formula, system, theory, remark, Hf 4f XPS chemical shift relative to the defect-free host [eV]
monoclinic hafnia, "Ta(i) center, charge +1, atom: Hf with 7 O at 2.05 to 2.32 Å and 1 Ta at 2.57 Å, 2.6 Å from the defect", PBEsol ΔSCF on r²SCAN geometries, "such values missed their lab check, which had only other elements; the frozen core may make Hf's shifts 10 to 20% too large; less sure, as charge may have moved towards the hole", -1.14